Computed values

When an O atom (bonded to 1 In and 2 Ga at 1.85 to 2.10 Å) in amorphous 2:3:1 indium-gallium-zinc oxide (defect-free, quenched sample 7) is calculated with DFT-r2SCAN (remark: such values missed their lab check; a learned potential made the glass), the ¹⁷O C_Q is 4.58 MHz and the quadrupolar asymmetry parameter ηQ is 0.67.
When thermal ALD of MoSi2 on Si-terminated hexagonal MoSi2(10-11) from MoH2Cp2, then Si3H8 (doses: 10 Pa for 2 s then 100 Pa for 10 s, with 5 s purges) is calculated with a mean-field microkinetic model on optB88-vdW//rev-vdW-DF2 (worse than guessing on published processes) (remark: this model missed its lab check; growth from the precursor alone may be false; the model has no sink for the precursor's carbon, so any that stays limits growth; saturation is unsure, as dense layers rebuild the surface; no growth of MoSi2, with solid SiC favoured; that may be false, as this functional puts deposition too far uphill), the net growth per cycle (GPC) of Mo at 200 °C is 0.00 atoms/nm², the net growth per cycle (GPC) of Si at 200 °C is 0.00 atoms/nm², the net growth per cycle (GPC) of Mo at 400 °C is 0.00 atoms/nm² and the net growth per cycle (GPC) of Si at 400 °C is 0.00 atoms/nm².
When a C atom (in C3H9Si; bonded to 3 H and Si; one of 3 alike) of reacted SiMe3(OMe) (split into C3H9Si (on O) and CH3O (on Hf)) on HfO2(-111) (monoclinic, hydroxylated, 2.3 terminal OH nm⁻² + 2.3 bridging OH nm⁻²) (coverage 0.76 per nm²) is calculated with HSE06 ΔSCF on r²SCAN+rVV10 geometries (remark: not checked against measurements; other products may be lower), the C 1s BE shift, ref. C bonded to 3 H and Si in gaseous SiMe3(OMe) is -0.49 eV.
When a Ga atom (bonded to 4 O; to 5 O without the defect; 2.28 Å from the defect) at an O vacancy (charge +2; the missing O was bonded to 1 In, 1 Ga and 2 Zn; nearest metals Ga at 2.3 Å, Zn at 2.3 Å, Zn at 2.5 Å, In at 2.6 Å and Zn at 3.1 Å) in amorphous In-Ga-Zn oxide (In:Ga:Zn = 3:2:1) is calculated with DFT-r2SCAN (remark: not checked against measurements; a learned potential made the glass; without the cell's charged background, about 0.2 eV higher per unit of positive charge; with the core hole its sign may differ), the initial-state Ga 1s binding energy relative to the average for gallium in the defect-free film is 0.34 eV and the defect-induced initial-state shift in the Ga 1s binding energy of the same atom is 0.33 eV.